Formula & System & Functional & Remark & Oxygen-17 quadrupolar coupling C_Q [MHz] \\
\hline
amorphous gallium zinc oxide with an atomic Ga:Zn ratio of 2:1 & O atom (bonded to 2 Ga and 1 Zn; 2.64 Å from the defect) at interstitial H (charge -1; as H on metal; nearest metals Ga at 1.7 Å, Zn at 1.8 Å, Ga at 2.2 Å, Zn at 3.0 Å and Ga at 3.1 Å) & LAK on r2SCAN geometries & such values missed their lab check; a learned potential made the glass; usually not the lowest form at this charge & 4.83 \\